Computed values

formula & symmetry & method & result \\
\hline
Ba3Cu2Zn & P4/mmm & r2SCAN meta-GGA & unscreened Drude plasma energy 3.97 eV; lowest-energy plasmon 8.28 eV; opaque-surface solar absorptance α$_{sol}$ 44 %; visible transmittance T$_{vis}$ at a film thickness of 10 nm 42 %; width of the photon-energy range with hyperbolic dispersion 0.00 eV; mean imaginary dielectric constant ε₂ due to interband transitions at wavelengths of 800 to 2500 nm 12 \\
Ti4CrTc5 & P4/mmm & r2SCAN meta-GGA & unscreened Drude plasma energy 5.68 eV; lowest of the three principal unscreened plasma energies 4.45 eV; lowest-energy plasmon 11.11 eV; opaque-surface solar absorptance α$_{sol}$ 36 %; visible transmittance T$_{vis}$ at a film thickness of 10 nm 17 %; width of the photon-energy range with hyperbolic dispersion 0.00 eV \\
AuAg$_2$Sc & Pmmn & r2SCAN meta-GGA & unscreened Drude plasma energy 4.25 eV; lowest of the three principal unscreened plasma energies 3.53 eV; lowest-energy plasmon 10.25 eV; plasmonic quality factor −ε$_1$/ε$_2$ at 633 nm 0.00; opaque-surface solar absorptance α$_{sol}$ 43 %; visible transmittance T$_{vis}$ at a film thickness of 10 nm 30 % \\
Pt$_4$MgY$_2$Ge$_3$ & P$\bar{4}$m2 & r2SCAN meta-GGA & unscreened Drude plasma energy 4.19 eV; lowest-energy plasmon 16.07 eV; plasmonic quality factor −ε$_1$/ε$_2$ at 633 nm 0.03; opaque-surface solar absorptance α$_{sol}$ 44 %; visible transmittance T$_{vis}$ at a film thickness of 10 nm 39 %; width of the photon-energy range with hyperbolic dispersion 0.00 eV \\
cubic dititanium carbide & - & r2SCAN meta-GGA & unscreened Drude plasma energy 2.65 eV; lowest-energy plasmon 17.40 eV; plasmonic quality factor −ε$_1$/ε$_2$ at 633 nm 0.22; opaque-surface solar absorptance α$_{sol}$ 46 %; visible transmittance T$_{vis}$ at a film thickness of 10 nm 35 %; mean imaginary dielectric constant ε₂ due to interband transitions at wavelengths of 800 to 2500 nm 39 \\
SrZn4Si3 & P4/mmm & r2SCAN meta-GGA & unscreened Drude plasma energy 3.71 eV; lowest of the three principal unscreened plasma energies 3.40 eV; lowest-energy plasmon 14.19 eV; opaque-surface solar absorptance α$_{sol}$ 46 %; visible transmittance T$_{vis}$ at a film thickness of 10 nm 17 %; width of the photon-energy range with hyperbolic dispersion 0.00 eV \\
GaVFe$_2$ & P4/mmm & r2SCAN meta-GGA & unscreened Drude plasma energy 1.99 eV; lowest-energy plasmon 17.40 eV; opaque-surface solar absorptance α$_{sol}$ 41 %; visible transmittance T$_{vis}$ at a film thickness of 10 nm 15 %; mean imaginary dielectric constant ε₂ due to interband transitions at wavelengths of 800 to 2500 nm 41 \\
Pd$_9$Nb$_2$Sc & I4/mmm & r2SCAN meta-GGA & unscreened Drude plasma energy 3.62 eV; lowest of the three principal unscreened plasma energies 2.87 eV; lowest-energy plasmon 9.55 eV; opaque-surface solar absorptance α$_{sol}$ 43 %; visible transmittance T$_{vis}$ at a film thickness of 10 nm 13 %; width of the photon-energy range with hyperbolic dispersion 0.00 eV \\
BiAg$_4$P$_{10}$ & R3m & r2SCAN meta-GGA & unscreened Drude plasma energy 2.14 eV; lowest of the three principal unscreened plasma energies 1.48 eV; lowest-energy plasmon 16.90 eV; onset of interband transitions 0.40 eV; opaque-surface solar absorptance α$_{sol}$ 64 %; visible transmittance T$_{vis}$ at a film thickness of 10 nm 41 % \\
Fe2Rh & Cmmm & r2SCAN meta-GGA & unscreened Drude plasma energy 4.76 eV; lowest of the three principal unscreened plasma energies 4.69 eV; opaque-surface solar absorptance α$_{sol}$ 40 %; visible transmittance T$_{vis}$ at a film thickness of 10 nm 17 %; width of the photon-energy range with hyperbolic dispersion 0.00 eV; mean imaginary dielectric constant ε₂ due to interband transitions at wavelengths of 800 to 2500 nm 39 \\
Pt$_2$Y$_6$Te$_3$S & C2/m & r²SCAN+rVV10 & unscreened Drude plasma energy 1.93 eV; lowest of the three principal unscreened plasma energies 1.69 eV; lowest-energy plasmon 15.11 eV; opaque-surface solar absorptance α$_{sol}$ 61 %; visible transmittance T$_{vis}$ at a film thickness of 10 nm 54 %; width of the photon-energy range with hyperbolic dispersion 0.00 eV \\
V$_2$B & I4/mcm & r2SCAN meta-GGA & unscreened Drude plasma energy 4.10 eV; lowest of the three principal unscreened plasma energies 3.42 eV; lowest-energy plasmon 22.90 eV; opaque-surface solar absorptance α$_{sol}$ 41 %; visible transmittance T$_{vis}$ at a film thickness of 10 nm 16 %; width of the photon-energy range with hyperbolic dispersion 0.00 eV \\